Calculated properties

Task: estimate the r2SCAN ΔSCF on r2SCAN+rVV10 geometries result for a C atom (in C8H24N4Ta; bonded to 3 H and N; C-N 1.46 Å; one of 2 alike) of reacted Ta(NMe2)5 (split into C8H24N4Ta (on Al and N) and C2H6N (on Al)) on clean (10-10)-oriented AlN surface (adsorbed at an areal density of 0.59/nm²) (remark: its lab check passed, but had no case like this; other products may be lower).
Answer: core-level C 1s binding energy (from the vacuum level of the adsorbate-free surface, calibrated to one measured line) 292.12 eV

Task: estimate the r2SCAN ΔSCF on r2SCAN+rVV10 geometries result for a C atom (bonded to 2 H, C and S) of intact adsorbed EtSH on amorphous HfO2 with 6.7 F per nm² (coverage 0.84 per nm²) (remark: its lab check passed, but had no case like this; one small patch, and a learned potential made the glass; the surface is metastable, as it has a lower form).
Answer: core-level C 1s binding energy (from the vacuum level of the adsorbate-free surface, calibrated to one measured line) 291.48 eV

Task: estimate the r2SCAN ΔSCF on r2SCAN+rVV10 geometries result for a C atom (bonded to H and 2 C, and to Ru of the surface; one of 4 alike) of intact adsorbed MgCp2 on clean (110)-oriented RuAl surface (adsorbed at an areal density of 1.00/nm²) (remark: its lab check passed, but had no case like this; partly dissociated, with a bond stretched by over 18%; at best metastable, as a reacted form is lower).
Answer: core-level C 1s binding energy (from the Fermi level, calibrated to one measured line) 283.93 eV

Task: estimate the PBEsol ΔSCF on r2SCAN+rVV10 geometries result for a C atom (bonded to 3 H and C; one of 6 alike) of intact adsorbed W(NtBu)2(NMe2)2 on clean (010) face of orthorhombic NiSi (Pnma, shortest axis b) (adsorbed at an areal density of 0.44/nm²) (remark: its lab check passed, but had no case like this; the thin slab distorts; the surface is metastable, as it has a lower form; partly dissociated, with a bond stretched by over 18%; a charge-transfer final state, so the main line may lie higher).
Answer: core-level C 1s binding energy (from the Fermi level, calibrated to one measured line) 285.12 eV

Task: estimate the PBEsol ΔSCF on r2SCAN+rVV10 geometries result for a C atom (bonded to 3 H and N; one of 2 alike) of intact adsorbed HNMe2 on amorphous Si3N4 with 4.3 F and 4.3 NH per nm² (coverage 0.86 per nm²) (remark: its lab check passed, but had no case like this; one small patch, and a learned potential made the glass; the surface is metastable, as it has a lower form).
Answer: core-level C 1s binding energy (from the vacuum level of the adsorbate-free surface, calibrated to one measured line) 291.45 eV

Task: estimate the PBEsol ΔSCF on r2SCAN+rVV10 geometries result for a C atom (in CH3; bonded to 3 H, and to Al of the surface) of the adsorbed product of the step GaMe3 → GaMe2* + Me* on clean Al(111) (adsorbed at an areal density of 0.91/nm²) (remark: its lab check passed, but had no case like this; the product may have lower forms).
Answer: core-level C 1s binding energy (from the Fermi level, calibrated to one measured line) 283.21 eV

Q: What does r2SCAN ΔSCF on r2SCAN+rVV10 geometries give for a C atom (bonded to H, O and C, and to Co of the surface) of intact adsorbed butanal on bare Co(0001) (coverage 1.19 per nm²) (remark: its lab check passed, but had no case like this)?
A: The core-level C 1s binding energy (from the Fermi level, calibrated to one measured line) is 284.63 eV.

Q: What does RPBE ΔSCF on r2SCAN+rVV10 geometries give for a C atom (in C3H8N; bonded to 2 H, N and C) of the adsorbed product of the step Zr(NEtMe)4 → Zr(NEtMe)3* + NEtMe* on bare TiN(100) (coverage 0.86 per nm²) (remark: its lab check passed, but had no case like this; the product may have lower forms; the hole is probably overscreened in this small cell)?
A: The core-level C 1s binding energy (from the Fermi level, calibrated to one measured line) is 286.32 eV.

Task: estimate the r2SCAN ΔSCF on r2SCAN+rVV10 geometries result for a C atom (in C6H14N; bonded to H, N and 2 C; one of 2 alike) of the adsorbed product of the step Ge-H* + SiH3(NiPr2) → Ge-NiPr2* + SiH4 on Ge(100)-(2×1) with two H atoms per dimer, one at each end (adsorbed at an areal density of 0.78/nm²) (remark: the product may have lower forms).
Answer: core-level C 1s binding energy (from the vacuum level of the adsorbate-free surface, calibrated to one measured line) 290.16 eV

Task: estimate the PBEsol ΔSCF on r2SCAN+rVV10 geometries result for a C atom (in a molecule with no bond to the surface; bonded to 3 H and C) of intact adsorbed HexSH on hydroxylated α-Al2O3(0001) surface with 15.3 bridging OH groups per nm² (adsorbed at an areal density of 0.73/nm²) (remark: its lab check passed, but had no case like this).
Answer: core-level C 1s binding energy (from the vacuum level of the adsorbate-free surface, calibrated to one measured line) 289.46 eV

Q: What does RPBE ΔSCF on r2SCAN+rVV10 geometries give for a C atom (in a molecule with no bond to the surface; bonded to 3 C and Pt) of intact adsorbed Pt(MeCp)Me3 on clean (110)-oriented NiAl surface (adsorbed at an areal density of 1.08/nm²) (remark: its lab check passed, but had no case like this; a charge-transfer final state, so the main line may lie higher)?
A: The core-level C 1s binding energy (from the Fermi level, calibrated to one measured line) is 285.02 eV.

Task: estimate the r2SCAN ΔSCF on r2SCAN+rVV10 geometries result for a C atom (bonded to 3 H and C) of intact adsorbed HNEtMe on CoSi2(111) without adsorbates, its outer trilayer consisting of one Co plane between two Si planes (adsorbed at an areal density of 0.91/nm²) (remark: its lab check passed, but had no case like this; the hole is probably overscreened in this small cell).
Answer: core-level C 1s binding energy (from the Fermi level, calibrated to one measured line) 285.63 eV